Computed values

At the DFT (r2SCAN) level, Ca5Pd4Pt in P4/mmm, #123 shows an enthalpy of formation of -0.72 eV atom⁻¹.
According to r2SCAN + spin-orbit coupling, Ba2OClF in P3m1, #156 has a SOC-induced valence-band spin splitting of 5 meV, a valence-band spin-splitting constant of 0.08 eV Å and a SOC-induced conduction-band spin splitting of 0.00 meV.
At the r2SCAN+rVV10 level, Ba2Cu2Se2S in C2/m, #12 shows a Pugh ratio (K/G) of 2.04, a vl of 3.94 km/s, a transverse acoustic velocity of 2.15 km/s, an average acoustic velocity of 2.39 km/s, a θD of 247 K and a minimum lattice thermal conductivity κ_min of 0.55 W/(m K).
According to DFT (r2SCAN), TiTaNb6 in Amm2, #38 has a principal EFG component Vzz at the Ti site of 0.64 ×10²¹ V/m², an electric field gradient asymmetry η at the titanium nucleus of 0.37, an unsigned quadrupole coupling constant (QCC) of Ti of 3.81 MHz, a position of the highest-frequency peak in the titanium NQR spectrum of 0.804 MHz, a principal EFG component Vzz at the Ta site of 1.09 ×10²¹ V/m² and an electric field gradient asymmetry η at the tantalum nucleus of 0.05.
According to r2SCAN+U, NiGeTaO6 in P4_2nm, #102 has an E_hull of 99 meV per atom, a density of 7.36 g/cm3 and a ΔEf with SOC of -2.085 eV atom⁻¹.
At the DFT (r2SCAN) level, orthorhombic CuS in Cmcm, #63 shows a Cu 3d orbital occupancy per atom of 9.7, an EF-referenced center of mass of the occupied Cu 3d partial DOS of -2.42 eV, a S 3p orbital occupancy per atom of 4.7 and an EF-referenced center of mass of the occupied S 3p partial DOS of -4.54 eV.
According to DFT (r2SCAN), LaAuGa in Pnma, #62 has a R(450 nm) of 49 %, a R(550 nm) of 54 %, a R(633 nm) of 52 % and a R(650 nm) of 52 %.
According to r2SCAN+rVV10 shifted to the HSE06 gap, Na4Dy3ScTe8 in R-3m (remark: 4f levels left out) has a calculated offset of the absorption onset above the band gap of 0.72 eV, a lowest photon energy with direct absorption coefficient α_dir ≥ 10 μm⁻¹ of 2.68 eV, an α_direct at λ = 589 nm of 0.57 per μm and an ideal PCE at 0.5 μm absorber thickness (direct transitions only) of 14.3 %.